Calculated properties

* La<sub>2</sub>Au<sub>3</sub>SnGe<sub>4</sub> (space group P-4m2): DFT (r2SCAN) σ<sub>abs</sub>/V for a small spherical nanoparticle in water at λ = 400–700 nm 14 μm²/μm³, σ<sub>abs</sub>/V for a small spherical nanoparticle in water at λ = 700–1350 nm 4.3 μm²/μm³
* Sc<sub>2</sub>RuAuC (space group P4/mmm): DFT (r2SCAN) σ<sub>abs</sub>/V for a small spherical nanoparticle in water at λ = 400–700 nm 22 μm²/μm³, σ<sub>abs</sub>/V for a small spherical nanoparticle in water at λ = 700–1350 nm 6.8 μm²/μm³